monoclinic CmS2 (#11), +1.6% uniaxial deformation along [001] / DFT (r2SCAN) / volume per atom: 21.0 Å3/atom
trigonal Ir2Ni (#164) / r²SCAN+rVV10 / volume per atom: 13.0 Å3/atom
Ir2NiCu2Al5 (Cm), +3% biaxial strain in the (010) plane / PET-OMAD-S (machine-learned potential) / volume per atom: 14.7 Å3/atom
cubic BaSrTiRuO6 (#216), +1.5% uniaxial deformation along [111] / DFT (PBEsol) / volume per atom: 12.3 Å3/atom